Simulation summary

compound  case  theory  remark  a-axis soft-mode frequency [cm⁻¹]  soft-mode wavenumber along b [cm⁻¹]  soft-mode frequency along the c axis [cm⁻¹]  fractional soft-mode contribution to ε<sub>ion</sub> along a  fractional soft-mode contribution to ε<sub>ion</sub> along b  proportion of the ionic dielectric response along c arising from the soft phonon
anatase TiO2 with 5 Hf for Ti in 8 formula units  one quasi-random cell, stress-free, space group P2, the ideal anatase cell's axes a ≤ b  DFT-PBEsol  the same calculation in r2SCAN+rVV10 missed its lab check  242  242  301  0.15  0.15  0.45
TiO<sub>2</sub> in the anatase structure with Ti-site substitution of 6 Hf per 8 f.u.  single stress-free SQS cell, C2/m, axes as in undistorted anatase, a ≤ b  DFT (LDA)  the same calculation in r2SCAN+rVV10 missed its lab check  254  243  318  0.31  0.28  0.15
perovskite modification of SrTiO<sub>3</sub>  (111) film clamped to the lattice of LaNiO3, space group C2/m, pseudocubic axes a ≤ b ≤ c  DFT (LDA)  the same calculation in r2SCAN+rVV10 missed its lab check; r2SCAN+rVV10 missed a lab check of how strain shifts anatase's soft mode; omits the quantum motion that keeps real SrTiO3 non-polar  115  115  115  0.58  0.31  0.31
perovskite modification of NaNbO<sub>3</sub>  stress-free, space group Cc, pseudocubic axes a ≤ b ≤ c  r²SCAN+rVV10  this method missed its lab check; functionals give different space groups; the cell is polar, so this may be a frozen ferroelectric's response  98  105  105  0.33  0.21  0.21
rutile-type TiO<sub>2</sub> with 2 substitutional Ga on the Ti sublattice and 1 vacancy on the O sublattice per 8-formula-unit cell  lowest-energy configuration found, (110) film epitaxially strained to IrO<sub>2</sub>, space group P1, axes of the ideal rutile cell with a ≤ b  r²SCAN+rVV10  this method missed its lab check; for one orientation of the dopants; the cell is polar, so this may be a frozen ferroelectric's response; r2SCAN+rVV10 missed a lab check of how strain shifts anatase's soft mode; undoped rutile TiO2 comes out much too soft  86  86  73  0.14  0.28  0.34
rock-salt-structured MgO with Mg-site Be substitution (1 in 16 f.u.)  Cm phase, (001) film biaxially strained by -2%, pseudocubic setting with a ≤ b  DFT (LDA)  the same calculation in r2SCAN+rVV10 missed its lab check; r2SCAN+rVV10 missed a lab check of how strain shifts anatase's soft mode  183  183  358  0.14  0.14  0.60
perovskite modification of LaAlO<sub>3</sub>  (001) film at +2% biaxial strain, space group Imma, pseudocubic axes a ≤ b  DFT-PBEsol  the same calculation in r2SCAN+rVV10 missed its lab check; r2SCAN+rVV10 missed a lab check of how strain shifts anatase's soft mode  144  144  169  0.49  0.49  0.79
TiO<sub>2</sub> in the rutile structure with Ti partially replaced by Al and Ta (1 and 1, respectively, in 8 formula units)  lowest-energy configuration found, (110) film epitaxially strained to IrO<sub>2</sub>, space group Cm, axes of the ideal rutile cell with a ≤ b  DFT (LDA)  the same calculation in r2SCAN+rVV10 missed its lab check; for one orientation of the dopants; the cell is polar, so this may be a frozen ferroelectric's response; r2SCAN+rVV10 missed a lab check of how strain shifts anatase's soft mode; undoped rutile TiO2 comes out much too soft  25  25  61  0.41  0.41  0.35
rutile cell of 8 TiO<sub>2</sub> formula units in which hafnium replaces 4 of the titanium atoms  single SQS, zero stress, space group Cm, ideal rutile axes with a ≤ b  r²SCAN+rVV10  this method missed its lab check; the cell is polar, so this may be a frozen ferroelectric's response; undoped rutile TiO2 comes out much too soft  180  180  82  0.46  0.46  0.44
perovskite-type BaTiO<sub>3</sub> in which calcium replaces 4 of the barium atoms in 8 formula units  zero-stress SQS, single configuration, sp. gr. Pmm2, pseudocubic c ≥ b ≥ a  DFT-PBEsol  the same calculation in r2SCAN+rVV10 missed its lab check; the perovskite cell's tilts and polarity may come from its cation order; the cell is polar, so this may be a frozen ferroelectric's response  91  62  92  0.25  0.52  0.12
rutile TiO<sub>2</sub>  -0.5% biaxially strained (001) layer, P42/mnm symmetry, axes in the ideal rutile setting, a ≤ b  r²SCAN+rVV10  this method missed its lab check; r2SCAN+rVV10 missed a lab check of how strain shifts anatase's soft mode; undoped rutile TiO2 comes out much too soft  123  123  116  0.98  0.98  1
rutile-type TiO<sub>2</sub> with 2 substitutional La on the Ti sublattice and 1 vacancy on the O sublattice per 8-formula-unit cell  film orientation: (101), in-plane lattice: clamped to MoO<sub>2</sub>, space group: P1, configuration: lowest in energy found, axes: ideal rutile cell  DFT (LDA)  the same calculation in r2SCAN+rVV10 missed its lab check; the rutile cell is probably only metastable; the rutile cell is partly reconstructed; for one orientation of the dopants; r2SCAN+rVV10 missed a lab check of how strain shifts anatase's soft mode; undoped rutile TiO2 comes out much too soft  162  105  153  0.15  0.11  0.07
tungsten-doped, titanium-deficient rutile TiO<sub>2</sub> (2 W_Ti and 1 Ti vacancy per 8-formula-unit supercell)  lowest-energy configuration found, zero stress, space group C2/m, axes of the ideal rutile cell with a ≤ b  r²SCAN+rVV10  this method missed its lab check; its symmetry isn't settled; undoped rutile TiO2 comes out much too soft  3  3  286  0.59  0.59  0.74
rutile-type TiO<sub>2</sub> with 1 substitutional Ba on the Ti sublattice and 1 vacancy on the O sublattice per 8-formula-unit cell  stress-free Cm structure, most stable atomic arrangement found, ideal rutile cell setting (a ≤ b)  DFT-PBEsol  the same calculation in r2SCAN+rVV10 missed its lab check; the rutile cell is partly reconstructed; undoped rutile TiO2 comes out much too soft  232  232  206  0.17  0.17  0.21
perovskite-type BaZrO<sub>3</sub> in which calcium replaces 2 of the barium atoms in 8 formula units  zero-stress SQS, single configuration, sp. gr. Pmm2, pseudocubic c ≥ b ≥ a  DFT-PBEsol  the same calculation in r2SCAN+rVV10 missed its lab check; the perovskite cell's tilts and polarity may come from its cation order; the cell is polar, so this may be a frozen ferroelectric's response  57  135  80  0.30  0.22  0.22
rutile-structured TiO<sub>2</sub> with Ca-for-Ti and F-for-O substitutions (1 and 2, respectively, per 16-f.u. supercell)  lowest in energy of the arrangements tried, relaxed to σ<sub>ij</sub> = 0, P1 space group, indexed on the ideal rutile cell with a ≤ b  r²SCAN+rVV10  this method missed its lab check; the rutile cell can't hold a distortion that may lower it; the cell is polar, so this may be a frozen ferroelectric's response; undoped rutile TiO2 comes out much too soft  47  47  66  0.46  0.50  0.18
perovskite SrTiO<sub>3</sub>/BaZrO<sub>3</sub> (001) superlattice  3 and 1 cation planes in turn, stress-free, space group Pc, pseudocubic axes a ≤ b  DFT (LDA)  the same calculation in r2SCAN+rVV10 missed its lab check; the cell is polar, so this may be a frozen ferroelectric's response; omits the quantum motion that keeps real SrTiO3 non-polar  135  135  154  0.12  0.12  0.33
perovskite CaTiO<sub>3</sub>:Ga,F (1 Ga_Ti + 1 F_O per 8 f.u.)  lowest-energy config. found, stress = 0, SG P1, pseudocubic a ≤ b ≤ c  DFT-PBEsol  the same calculation in r2SCAN+rVV10 missed its lab check; functionals disagree on how polar it is; the cell is polar, so this may be a frozen ferroelectric's response  90  85  101  0.21  0.22  0.40
Ruddlesden-Popper form of Sr<sub>3</sub>Sn<sub>2</sub>O<sub>7</sub>  Cmc21 symmetry, no applied stress, a ≤ b in the frame of the ideal RP cell  DFT-PBEsol  the same calculation in r2SCAN+rVV10 missed its lab check  137  137  153  0.19  0.19  0.17
anatase-phase TiO<sub>2</sub> in which 1 Zn and 2 Sb replace Ti atoms in a cell of 8 formula units  lowest-energy configuration found, zero stress, space group P2, axes of the ideal anatase cell with a ≤ b  r²SCAN+rVV10  this method missed its lab check  134  134  326  0.15  0.15  0.32
rutile TiO<sub>2</sub> supercell (8 formula units) containing 1 interstitial Li plus 1 Y substituting for Ti  lowest in energy of the arrangements tried, relaxed to σ<sub>ij</sub> = 0, P1 space group, indexed on the ideal rutile cell with a ≤ b  DFT (LDA)  the same calculation in r2SCAN+rVV10 missed its lab check; the cell is polar, so this may be a frozen ferroelectric's response; undoped rutile TiO2 comes out much too soft  198  198  130  0.11  0.19  0.34
perovskite SrTiO3 with 3 Ba for Sr in 4 formula units  lowest arrangement found, (110) film at +2% biaxial strain, space group Pm, pseudocubic axes a ≤ b  DFT (LDA)  the same calculation in r2SCAN+rVV10 missed its lab check; for one orientation of the dopants; the cell is polar, so this may be a frozen ferroelectric's response; r2SCAN+rVV10 missed a lab check of how strain shifts anatase's soft mode; omits the quantum motion that keeps real SrTiO3 non-polar  146  146  160  0.12  0.12  0.20
rutile-structured TiO<sub>2</sub> with Al-for-Ti and F-for-O substitutions (1 and 1, respectively, per 8-f.u. supercell)  lowest-energy configuration found, (110) film epitaxially strained to MoO<sub>2</sub>, space group P1, axes of the ideal rutile cell with a ≤ b  r²SCAN+rVV10  this method missed its lab check; the cell is polar, so this may be a frozen ferroelectric's response; r2SCAN+rVV10 missed a lab check of how strain shifts anatase's soft mode; undoped rutile TiO2 comes out much too soft  93  114  139  0.11  0.14  0.11
rutile TiO2 with 2 Al for Ti and 1 O vacancy in 8 formula units  lowest arrangement found, (110) film strained 50% of the way to the lattice of RuO2, space group Cm, the ideal rutile cell's axes a ≤ b  r²SCAN+rVV10  this method missed its lab check; r2SCAN+rVV10 missed a lab check of how strain shifts anatase's soft mode; undoped rutile TiO2 comes out much too soft  271  271  122  0.24  0.24  0.67
perovskite SrHfO3 with 1 Mg for Hf and 2 Ta for Hf in 8 formula units  lowest arrangement found, stress-free, space group P-1, pseudocubic axes a ≤ b ≤ c  r²SCAN+rVV10  this method missed its lab check  187  143  141  0.09  0.18  0.15
TiO<sub>2</sub> in the rutile structure with Ti partially replaced by Al and Ta (1 and 1, respectively, in 8 formula units)  stress-free Cm structure, most stable atomic arrangement found, ideal rutile cell setting (a ≤ b)  DFT-PBEsol  the same calculation in r2SCAN+rVV10 missed its lab check; the cell is polar, so this may be a frozen ferroelectric's response; undoped rutile TiO2 comes out much too soft  52  52  111  0.10  0.10  0.17
perovskite-type SrTiO<sub>3</sub> in which zirconium replaces 1 of the titanium atoms in 4 formula units  (001) epilayer with -1% biaxial strain, sp. gr. P1, pseudocubic a ≤ b  DFT-PBEsol  the same calculation in r2SCAN+rVV10 missed its lab check; for one orientation of the dopants; the cell is polar, so this may be a frozen ferroelectric's response; its symmetry isn't settled; r2SCAN+rVV10 missed a lab check of how strain shifts anatase's soft mode; omits the quantum motion that keeps real SrTiO3 non-polar  80  80  36  0.23  0.60  0.15
perovskite modification of BaTiO<sub>3</sub>  +1% biaxial strain in the (001) film plane, Amm2 symmetry, axes of the pseudocubic cell with a ≤ b  DFT (LDA)  the same calculation in r2SCAN+rVV10 missed its lab check; the cell is polar, so this may be a frozen ferroelectric's response; r2SCAN+rVV10 missed a lab check of how strain shifts anatase's soft mode  167  167  93  0.20  0.20  0.99
rutile TiO<sub>2</sub>  (101) film strained 50% of the way to the lattice of WO2, space group P1, the ideal rutile cell's axes  DFT-PBEsol  the same calculation in r2SCAN+rVV10 missed its lab check; r2SCAN+rVV10 missed a lab check of how strain shifts anatase's soft mode; undoped rutile TiO2 comes out much too soft  95  85  95  0.43  0.11  0.68
a (111) superlattice of perovskite SrTiO3 and LaAlO3  1 and 1 cation planes in turn, stress-free, space group I-4, pseudocubic axes a ≤ b ≤ c  DFT-PBEsol  the same calculation in r2SCAN+rVV10 missed its lab check; its symmetry isn't settled; omits the quantum motion that keeps real SrTiO3 non-polar  20  20  143  0.66  0.66  0.20
rutile TiO<sub>2</sub>  epitaxial (111) film, 50% of the misfit to RhO<sub>2</sub> accommodated elastically, space group C2/m, undistorted rutile axes with a ≤ b  DFT (LDA)  the same calculation in r2SCAN+rVV10 missed its lab check; its symmetry isn't settled; r2SCAN+rVV10 missed a lab check of how strain shifts anatase's soft mode; undoped rutile TiO2 comes out much too soft  100  100  76  0.69  0.69  0.51
Ruddlesden-Popper form of Ba<sub>3</sub>Zr<sub>2</sub>O<sub>7</sub>  (001) film at -2% biaxial strain, space group Ccce, the ideal Ruddlesden-Popper cell's axes a ≤ b  DFT-PBEsol  the same calculation in r2SCAN+rVV10 missed its lab check; r2SCAN+rVV10 missed a lab check of how strain shifts anatase's soft mode  115  115  146  0.20  0.20  0.24